{"formula": "amorphous-phase Sc2O3", "case": "reaction Sc-O + HF → Sc-F + H-O of one molecule with one Sc-O bond, one typical site: 2.03 Å bond, attacked Sc with 6 O neighbors, leaving O with 4 Sc neighbors, angles to the bond 92°, 98° and 119°", "xc": "r2SCAN+rVV10", "remark": "a learned potential made the glass; other bonds change too; the molecule falls apart with no barrier; the attacked bond doesn't fully break; includes a lasting rearrangement of the glass", "zero-point vibrational energy correction to the reaction energy (isolated molecule and bare glass as reactants) [eV]": 0.08}
{"formula": "clean silicon (111) surface with a 2×2 array of adatoms", "case": "reaction H2Se(g) → SeH* + H* (dissociative adsorption; SeH goes to the Si adatom and H to the Si rest atom) at an adatom and the nearest rest atom (bare Si and bare Si), periodic surface cell, 1.54 nm²", "xc": "r2SCAN+rVV10", "difference in zero-point energy between the product and the separated reactants (product minus reactants) [eV]": 0.09}
{"formula": "amorphous-phase Hf2Si2O5N2", "case": "reaction Hf-N + HCl → Hf-Cl + H-N of one molecule with one Hf-N bond, at one 2.55 Å bond picked as typical, with the attacked Hf bonded to 3 N and 3 O, and the leaving N to 2 Si and 2 Hf at angles of 94°, 97° and 132° to the bond", "xc": "r2SCAN+rVV10", "remark": "a learned potential made the glass; other bonds change too; the molecule falls apart with no barrier; the attacked bond doesn't fully break; includes a lasting rearrangement of the glass", "zero-point vibrational energy correction to the reaction energy (isolated molecule and bare glass as reactants) [eV]": 0.18}
{"formula": "Ni(111) with 1.2 F/nm² on the terrace", "case": "etch step *Ni + *F → NiF(g) (the Ni is an adatom, and takes F from the terrace), 0.83 nm^2 surface supercell", "xc": "r2SCAN+rVV10", "remark": "the open-shell product is less sure", "ΔZPE for the step to the separated products [eV]": -0.04}
{"formula": "diamond(100)-(2×1):H, one H on each dimer atom", "case": "etch step (*C)2(*CH)CH + Cl(g) → (*C)2(*CH)C• + HCl(g) (Cl• taking H), 1.01 nm^2 surface supercell", "xc": "r2SCAN+rVV10", "remark": "without the halogen atom's spin-orbit coupling", "zero-point energy correction to the reaction energy, from separated reactants to separated products [eV]": -0.16}
{"formula": "amorphous-phase Nb2O5", "case": "reaction Nb-O + HBr → Nb-Br + H-O of one molecule with one Nb-O bond, at a typical Nb–O–Nb linkage of 166°, breaking bond 1.94 Å, target Nb bonded to 7 O, leaving O to 2 Nb", "xc": "r2SCAN+rVV10", "remark": "a learned potential made the glass; other bonds change too; the attacked bond doesn't fully break", "zero-point vibrational energy correction to the reaction energy (isolated molecule and bare glass as reactants) [eV]": 0.16}
{"formula": "OH-terminated amorphous SiO2 (4.1 OH/nm²)", "case": "reaction O-H* + O-Mn(iPr-amd)* → (O)2Mn* + HiPr-amd (later ligand exchange; following O-H* + Mn(iPr-amd)2 → O-Mn(iPr-amd)* + HiPr-amd; the grafted Mn is bonded to one O and one OH of the surface; iPr-amd = N,N'-diisopropylacetamidinato), periodic surface cell, 1.45 nm²", "xc": "r2SCAN+rVV10", "remark": "a second program differs on some of this step's energies; one patch of a glass that a learned potential made", "zero-point vibrational contribution to the energy of reaction to the separated products [eV]": 0.03}
{"formula": "fivefold site of ScF3(100)", "case": "ligand transfer F* + HI → I* + HF, which hands I to a top Sc atom (originally bonded to 5 F), 1.62 nm^2 surface supercell", "xc": "r2SCAN+rVV10", "zero-point energy correction to the reaction energy, from separated reactants to separated products [eV]": 0.07}
{"formula": "Si0.5Ge0.5(100)-(2×1):H (one H per dimer atom)", "case": "etch step (*Si)GeF3 + HF(g) + H2O(g) → *SiH + GeF4(g) + H2O(g) (HF breaking the last Ge-Si back bond, with H2O as the proton's relay; once the site has reacted with 2 HF), Ge center with bond distances of 1.73, 1.75 and 1.75 Å to F and 2.39 Å to Si before reaction, 2.39 Å bond cleaved, 1.22 nm² simulation cell", "xc": "r2SCAN+rVV10", "remark": "may include the relief of strain in an etched pit; one random arrangement of the alloy", "zero-point energy correction to the reaction energy from separated reactants to separated products [eV]": 0.00}
{"formula": "chlorinated rutile TiO2(110) surface with 2.6 terminal and 2.6 bridging Cl atoms per nm²", "case": "etch step *TiCl + *O + HF(g) + H2O(g) → *TiCl-F + *O-H + H2O(g) (HF splitting its H-F bond over TiCl and O, with H2O as the proton's relay), 1.15 nm^2 surface supercell", "xc": "r2SCAN+rVV10", "remark": "includes the strain of a crowded layer; other bonds change too; sensitive to the slab's thickness", "zero-point energy correction to the reaction energy, from separated reactants to separated products [eV]": 0.10}
{"formula": "amorphous-phase Ta3N5", "case": "reaction Ta-N + H2 → Ta-H + H-N of one molecule with one Ta-N bond, one reaction site selected for a low transition state, bond length 2.2 Å, 6 N on the attacked Ta, 4 Ta on the leaving N, angles to that bond at N of 96°, 98° and 160°", "xc": "r2SCAN+rVV10", "remark": "a learned potential made the glass; other bonds change too; the attacked bond doesn't fully break", "zero-point vibrational energy correction to the reaction energy (isolated molecule and bare glass as reactants) [eV]": 0.27}
{"formula": "monoclinic HfO2(-111) hydroxylated to 2.3 terminal OH/nm² and 2.3 bridging OH/nm²", "case": "reaction O-H* + SiI4 → O-SiI3* + HI (first ligand exchange), slab area 1.31 nm² per cell", "xc": "r2SCAN+rVV10", "remark": "the reference surface relaxed to a lower form; the surface rearranged as it relaxed", "zero-point energy correction to the reaction energy (separated reactants to separated products) [eV]": -0.14}
{"formula": "uncovered (0001) face of alpha-phase Al2O3", "case": "reaction SiCl3* → SiCl2* + Cl* (further dissociation; following Si2Cl6 → SiCl3* + SiCl3*; the grafted Si is bonded to one O of the surface; SiCl3 = trichlorosilyl), periodic surface cell, 1.37 nm²", "xc": "r2SCAN+rVV10", "remark": "the initial surface has a lower form", "change in zero-point energy on reaction [eV]": 0.01}
{"formula": "InN(0001) with co-adsorbed H on surrounding sites", "case": "reaction SiH3* + H* → SiH4(g) (recombinative desorption) at two neighbouring top atoms (In-SiH3 and In-H), 3/4 ML H, 1.30 nm² supercell", "xc": "r2SCAN+rVV10", "zero-point vibrational contribution to the energy of reaction to the separated products [eV]": 0.00}
{"formula": "hydroxylated hexagonal La2O3(0001) with a surface OH concentration of 10.0 × 10¹⁴ cm⁻²", "case": "reaction O-H* + O-ZrCl3* → (O)2ZrCl2* + HCl (later ligand exchange; following O-H* + ZrCl4 → O-ZrCl3* + HCl; the grafted Zr is bonded to one O and two OH of the surface), periodic surface cell, 1.20 nm²", "xc": "r2SCAN+rVV10", "remark": "may be largely strain; other bonds change too", "zero-point vibrational contribution to the energy of reaction to the separated products [eV]": -0.16}
{"formula": "amorphous-phase La2Si2O7", "case": "reaction Si-O + CH3OH → Si-OCH3 + H-O of one molecule with one Si-O bond, reaction at Si in 4-fold O coordination, cleaving a representative 1.64 Å bond to O that is linked to 1 Si and 2 La at 86° and 165° to the cleaved bond", "xc": "r2SCAN+rVV10", "remark": "a learned potential made the glass; other bonds change too; the molecule splits at another bond first", "zero-point vibrational energy correction to the reaction energy (isolated molecule and bare glass as reactants) [eV]": 0.11}
{"formula": "HfF4(100) surface", "case": "ligand transfer F* + SiCl4 → Cl* + SiFCl3, which hands Cl to a top Hf atom (originally bonded to 6 F; already with 2 Cl in place of as many F), 1.52 nm^2 surface supercell", "xc": "r2SCAN+rVV10", "remark": "other bonds change too", "zero-point energy correction to the reaction energy, from separated reactants to separated products [eV]": 0.01}
{"formula": "Ge(110) with a full layer of F, one on each top Ge atom", "case": "etch step (*Ge)GeF3 + F(g) → *Ge• + GeF4(g) (F• breaking the last Ge-Ge back bond; once the site has reacted with 2 F2), 1.36 nm^2 surface supercell", "xc": "r2SCAN+rVV10", "remark": "other bonds change too", "zero-point energy correction to the reaction energy, from separated reactants to separated products [eV]": 0.03}
{"formula": "SnO2(110) (rutile, P4_2/mnm, clean surface)", "case": "etch step CCl4(g) → CCl3 (near the surface, with no covalent bond to it) + Cl (on 1 Sn), where the CCl3 is held as a cation (CCl4 breaking its C-Cl bond), supercell cross-section 1.29 nm²", "xc": "r2SCAN+rVV10", "remark": "sensitive to the slab's thickness; the product is barely a minimum", "ΔE_ZPE for forming the product from the separated reactants [eV]": 0.02}
{"formula": "amorphous Y2O3", "case": "reaction Y-O + HCl → Y-Cl + H-O of one molecule with one Y-O bond, at one 2.23 Å bond picked as typical, with the attacked Y bonded to 6 O, and the leaving O to 4 Y at angles of 104°, 110° and 115° to the bond", "xc": "r2SCAN+rVV10", "remark": "a learned potential made the glass; other bonds change too; the molecule falls apart with no barrier; the attacked bond doesn't fully break; counted from a lower form of the glass", "zero-point vibrational energy correction to the reaction energy (isolated molecule and bare glass as reactants) [eV]": 0.15}
{"formula": "bare MgO(100)", "case": "etch step SF4(g) → F (on 1 Mg) + SF3 (on 2 Mg and 1 O), with the surface's Mg-O parted (SF4 breaking its S-F bond), 1.41 nm² cell", "xc": "r2SCAN+rVV10", "ΔE_ZPE for forming the product from the separated reactants [eV]": 0.02}
{"formula": "amorphous SiCN:H with a hydrogen content of 21 at.% (simulation cell Si46N32C26H28)", "case": "reaction Si-N + H2 → Si-H + H-N of one molecule with one Si-N bond, a single 1.74 Å bond taken as typical, Si under attack has 2 Si–N and 2 Si–C bonds, leaving N bridges 3 Si with angles of 90° and 129° to the attacked bond", "xc": "r2SCAN+rVV10", "remark": "the glass is a bond-switching model; other bonds change too; this glass's gap and easiest reactions may be those of defects; the attacked bond doesn't fully break", "zero-point vibrational energy correction to the reaction energy (isolated molecule and bare glass as reactants) [eV]": 0.30}
{"formula": "amorphous Al3O3N", "case": "reaction Al-O + HCl → Al-Cl + H-O of one molecule with one Al-O bond, at one 1.81 Å bond picked for a low transition state, with the attacked Al bonded to 4 O and 1 N, and the leaving O to 3 Al at angles of 102° and 130° to the bond", "xc": "r2SCAN+rVV10", "remark": "a learned potential made the glass; other bonds change too; the molecule falls apart with no barrier; the attacked bond doesn't fully break", "zero-point vibrational energy correction to the reaction energy (isolated molecule and bare glass as reactants) [eV]": 0.17}